First-principles data

We ran HSE06+D3 on Bi2Sb2S3Te3 in P2/m and found that its lattice constant a is 7.045 Å, its lattice constant b is 4.123 Å, its lattice constant c is 10.38 Å, its density is 6.351 g/cm³, its mean distance to the nearest neighbour is 2.762 Å and its β of the conventional cell is 98.45 °.

When the Mg-Sc-Ga compound MgScGa in Pnma is calculated with DFT-r2SCAN, the lattice constant a is 6.826 Å, the lattice constant b is 4.260 Å, the lattice constant c is 8.257 Å, the density is 3.845 g/cm³, the mean distance to the nearest neighbour is 2.755 Å and the shortest distance between two atoms is 2.702 Å.

When Ca2Pd4SnSi3 (calcium palladium tin silicide) in P-4m2 is calculated with DFT-r2SCAN, the lattice constant a is 4.229 Å and the lattice constant c is 10.38 Å.

We ran DFT-r2SCAN on a Co-on-Ni substitution (Co_Ni) in Y-Ni-In compound YNiIn2 in Cmcm (1 out of 8) and found that its lattice constant a is 4.302 Å, its lattice constant b is 10.46 Å, its lattice constant c is 7.316 Å, its mean distance from the doped site to its 9 nearest neighbours is 2.798 Å and its change in volume per atom is -0.021 %.

We ran DFT-r2SCAN on a Fe-on-Zr substitution (Fe_Zr) in ZrGeO4 (zirconium orthogermanate) in C2/c (1 out of 4) and found that its lattice constant a is 6.821 Å, its lattice constant b is 10.66 Å, its lattice constant c is 4.819 Å, its mean distance from the doped site to its 8 nearest neighbours is 2.183 Å and its change in volume per atom is -1.283 %.

We ran r2SCAN+D3(BJ) on a Cl-on-Te substitution (Cl_Te) (site 1 of 4) in Pt5PdTe12 (platinum palladium telluride) in C2/m (1 out of 24) and found that its lattice constant a is 6.903 Å, its lattice constant b is 11.95 Å, its lattice constant c is 11.54 Å, its mean distance from the doped site to its 3 nearest neighbours is 2.735 Å and its change in volume per atom is -0.166 %.

We ran DFT-r2SCAN on LaBiO3 (lanthanum bismuth oxide) in Pnma and found that its lattice constant a is 6.540 Å, its lattice constant b is 8.744 Å, its lattice constant c is 6.004 Å, its density is 7.659 g/cm³, its mean distance to the nearest neighbour is 2.198 Å and its shortest distance between two atoms is 2.126 Å.

We ran DFT-r2SCAN on the La-Ir-In compound La2IrIn8 in Cmmm and found that its lattice constant a is 6.679 Å, its lattice constant b is 6.706 Å and its lattice constant c is 12.40 Å.